Simulation summary

[HSE06] diamond cubic Si [Fd-3m], interstitial Y, charge +1, spin 1, about C3v symmetry, nucleus: Si with 4 Si at 2.31 to 2.35 Å, 4.87 Å from the atom with the most spin, mean of 3 alike (remark: the ground state is unsure; the isotropic part lacks core polarization): ²⁹Si principal hyperfine coupling constant (smallest in magnitude) = -7.88 MHz, ²⁹Si principal hyperfine coupling constant (intermediate in magnitude) = -8.29 MHz, largest-magnitude principal value of the ²⁹Si hyperfine tensor = -8.45 MHz
[r²SCAN ΔSCF on r²SCAN+rVV10 geometries] amorphous Al2O3 with 7.2 OH per nm², C atom (bonded to 3 H and C; one of 2 alike) of intact adsorbed SiH3(NEt2), coverage 0.90 per nm² (remark: not checked against measurements; one small patch, and a learned potential made the glass; the surface is metastable, as it has a lower form): core-level C 1s binding-energy shift (relative to C bonded to 3 H and C in gaseous SiH3(NEt2)) = -0.29 eV, initial-state part of the C 1s shift (relative to C bonded to 3 H and C in gaseous SiH3(NEt2)) = 0.50 eV, final-state (screening) part of the C 1s shift (relative to C bonded to 3 H and C in gaseous SiH3(NEt2)) = -0.79 eV
[rev-vdW-DF2] elementary step SiCl2* → SiCl* + Cl* at the Co/Si-terminated (100) surface of CoSi (remark: the saddle has no imaginary mode on a rigid slab): d(Cl–Si) at the transition state for the bond being cleaved = 3.58 Å, net charge on the adsorbate at the saddle point (Bader partitioning) = -0.40 e, zero-point energy correction to the forward activation energy = 0.00 eV
[r²SCAN+rVV10] freestanding ZrO2 membrane with (100) faces and 6 cation layers, derived from the centrosymmetric Pbcn polymorph, clean surfaces, biaxial strain ε = +1.5%, indices of the 5.0 × 5.6 × 5.2 Å bulk cell (remark: not checked against measurements; the Pbcn crystal isn't quite a minimum): layer-resolved ECoN averaged over both slab faces, cation layer 1 from the surface = 4.6, layer-resolved ECoN averaged over both slab faces, cation layer 2 from the surface = 5.9, layer-resolved ECoN averaged over both slab faces, cation layer 3 from the surface = 5.8